Calculated properties

orthorhombic Cd₃Zn₂TeSe₄(010) surface (Imm2); r2SCAN; γ_surf 0.33 J m⁻²
orthorhombic MoIr₅(151) surface (Cmmm); r2SCAN; γ_surf 2.89 J m⁻²
rhombohedral Dy₂Fe₁₄Al₃(12-32) surface (R-3m); r2SCAN; γ_surf 1.95 J m⁻²
ReB2-type manganese diboride(11-22) surface (P6₃/mmc); r2SCAN; γ_surf 2.42 J m⁻²